Simulation summary

| compound | symmetry | theory | lowest optical phonon at the zone centre (negative if imaginary) [cm⁻¹] |
|---|---|---|---|
| Hf₂Ti₃CN₄ | C2/m | PET-OMat-S (machine-learned potential) | 142.9 |